Formula  System  Theory  Remark  Result
Pt(111) without adsorbates  one impact of a neutral 4 eV Xe atom, projectile launched 45° from the normal, aimed to miss one top-layer platinum atom by 1.34 Å and another by 1.03 Å, 0 K substrate, depths taken from the highest host atom, negative above it  r2SCAN molecular dynamics  one trajectory, not a mean  kinetic energy of the projectile (at 1.3 fs) 4.06 eV; kinetic energy of the projectile (at 27.2 fs) 4.10 eV; kinetic energy of the projectile (at 53.6 fs) 4.13 eV; kinetic energy of the projectile (at 80 fs) 4.07 eV; kinetic energy of the projectile (at 107 fs) 3.69 eV; kinetic energy of the projectile (at 136.1 fs) 2.84 eV
bare monoclinic HfO2(-111)  one impact of a neutral 25 eV Ar atom, incident along the normal, on a line that passes 0.83 Å from O 1.0 Å below the top and 1.46 Å from Hf 1.5 Å below the top, slab at 0 K, depths below the host's highest atom, negative above it  r2SCAN molecular dynamics  one trajectory, not a mean  kinetic energy of the projectile (at 37.7 fs) 2.14 eV; kinetic energy of the projectile (at 53.6 fs) 2.74 eV; kinetic energy of the projectile (at 78.8 fs) 1.49 eV; kinetic energy of the projectile (at 102.8 fs) 1.78 eV; kinetic energy of the projectile (at 144.8 fs) 1.87 eV; kinetic energy of the projectile (at 165.8 fs) 1.87 eV
(100)-oriented Si slab with a 2×1 reconstruction and every dimer atom singly terminated by Cl  one impact of a neutral 35 eV Ar atom, incident along the normal, on a line that passes 1.91 Å from Si 1.2 Å below the top and 0.14 Å from Si 2.5 Å below the top, slab at 0 K, depths below the host's highest atom, negative above it  r2SCAN molecular dynamics  one trajectory, not a mean  kinetic energy of the projectile (at 31.4 fs) 33.62 eV; kinetic energy of the projectile (at 36.5 fs) 31.22 eV; kinetic energy of the projectile (at 48.7 fs) 8.00 eV; kinetic energy of the projectile (at 89.1 fs) 0.25 eV; kinetic energy of the projectile (at 254.7 fs) 0.10 eV; kinetic energy of the projectile (at 380.7 fs) 0.24 eV
bare W(100)  one impact of a neutral 25 eV He atom, incident along the normal, on a line that passes 1.29 Å from W at the top and 1.64 Å from W at the top, slab at 0 K, depths below the host's highest atom, negative above it  r2SCAN molecular dynamics  one trajectory, not a mean  kinetic energy of the projectile (at 0.4 fs) 24.95 eV; kinetic energy of the projectile (at 2.3 fs) 24.81 eV; kinetic energy of the projectile (at 4.1 fs) 24.45 eV; kinetic energy of the projectile (at 6 fs) 23.50 eV; kinetic energy of the projectile (at 8 fs) 20.13 eV; kinetic energy of the projectile (at 10.2 fs) 16.61 eV